Computed values

According to HSE, a sulfur self-interstitial in As2SeS2 in No. 14 (remark: further charges may be stable) has a transition level (+2/0) above E_v of 0.10 eV and a transition level (+2/0) below E_c of 1.69 eV.
According to HSE, N migration by the interstitial mechanism in CdTe (zinc-blende, charge +1, unpaired electrons: 2) (remark: this method missed its lab check) has an energy barrier for migration in three dimensions of 0.91 eV.